Simulation summary

* additional phosphorus atom in the amorphous W$_{2}$C matrix, relaxed from the largest voids, mean over sites: RPBE on r2SCAN geometries (remark: the same calculation in r2SCAN missed its lab check; a learned potential made the glass; an estimate, as the glass settled further at some sites; the glass settled further at some sites; single hops understate the barrier to diffusion) insertion energy at the transition state of the easiest hop, with respect to bulk P 1.77 eV
* an extra Cu atom in amorphous TiN, relaxed from the largest voids, mean over sites: RPBE on r2SCAN geometries (remark: the same calculation in r2SCAN missed its lab check; a learned potential made the glass; an estimate, as the glass settled further at some sites; single hops understate the barrier to diffusion) insertion energy at the transition state of the easiest hop, with respect to bulk Cu 2.45 eV
* additional tin atom in the amorphous Ta$_{50}$Si$_{20}$N$_{30}$ matrix, relaxed from the largest voids, mean over sites: RPBE on r2SCAN geometries (remark: the same calculation in r2SCAN missed its lab check; a learned potential made the glass; an estimate, as the glass settled further at some sites; single hops understate the barrier to diffusion) insertion energy at the transition state of the easiest hop, with respect to bulk Sn 3.56 eV
* additional bismuth atom in the amorphous Ta$_{36}$Si$_{14}$N$_{50}$ matrix, relaxed from the largest voids, mean over sites: r2SCAN (remark: this method missed its lab check; a learned potential made the glass; some hops end in hardly any well; the glass settled further at some sites; an estimate, as the glass settled further at some sites; other atoms move most in some hops; single hops understate the barrier to diffusion) insertion energy at the transition state of the easiest hop, with respect to bulk Bi 4.95 eV
* additional hafnium atom in the amorphous Ti$_{35}$Al$_{15}$N$_{50}$ matrix, relaxed from the largest voids, mean over sites: PBEsol on r2SCAN geometries (remark: the same calculation in r2SCAN missed its lab check; a learned potential made the glass; other atoms move most in some hops; an estimate, as the glass settled further at some sites; single hops understate the barrier to diffusion) insertion energy at the transition state of the easiest hop, with respect to bulk Hf 0.32 eV
* an extra Be atom in amorphous Ru50Zr50, relaxed from the largest voids, mean over sites: r2SCAN (remark: not checked against measurements; a learned potential made the glass; some hops end in hardly any well) insertion energy at the transition state of the easiest hop, with respect to bulk Be 0.56 eV
* an extra Ag atom in amorphous Ta36Si14N50, relaxed from the largest voids, mean over sites: PBEsol on r2SCAN geometries (remark: the same calculation in r2SCAN missed its lab check; a learned potential made the glass; other atoms move most in some hops; some hops don't start from their lowest state; the glass settled further at some sites; an estimate, as the glass settled further at some sites; single hops understate the barrier to diffusion) insertion energy at the transition state of the easiest hop, with respect to bulk Ag 2.96 eV
* additional platinum atom in the amorphous TaN matrix, relaxed from the largest voids, mean over sites: PBEsol on r2SCAN geometries (remark: the same calculation in r2SCAN missed its lab check; a learned potential made the glass; other atoms move most in some hops; an estimate, as the glass settled further at some sites; single hops understate the barrier to diffusion) insertion energy at the transition state of the easiest hop, with respect to bulk Pt 2.35 eV
* additional palladium atom in the amorphous Pd$_{80}$Si$_{20}$ matrix, relaxed from the largest voids, mean over sites: r2SCAN (remark: not checked against measurements; a learned potential made the glass; some hops end in hardly any well) insertion energy at the transition state of the easiest hop, with respect to bulk Pd 1.38 eV
* additional yttrium atom in the amorphous Ta$_{50}$Si$_{20}$N$_{30}$ matrix, relaxed from the largest voids, mean over sites: PBEsol on r2SCAN geometries (remark: the same calculation in r2SCAN missed its lab check; a learned potential made the glass; other atoms move most in some hops; some hops don't start from their lowest state; an estimate, as the glass settled further at some sites; single hops understate the barrier to diffusion) insertion energy at the transition state of the easiest hop, with respect to bulk Y 1.65 eV
* additional palladium atom in the amorphous WN matrix, relaxed from the largest voids, mean over sites: PBEsol on r2SCAN geometries (remark: the same calculation in r2SCAN missed its lab check; a learned potential made the glass; an estimate, as the glass settled further at some sites; the glass settled further at some sites; other atoms move most in some hops; single hops understate the barrier to diffusion) insertion energy at the transition state of the easiest hop, with respect to bulk Pd 2.09 eV
* additional yttrium atom in the amorphous W$_{50}$Si$_{20}$N$_{30}$ matrix, relaxed from the largest voids, mean over sites: RPBE on r2SCAN geometries (remark: the same calculation in r2SCAN missed its lab check; a learned potential made the glass; other atoms move most in some hops; a lower path may be missing; an estimate, as the glass settled further at some sites; single hops understate the barrier to diffusion) insertion energy at the transition state of the easiest hop, with respect to bulk Y 1.20 eV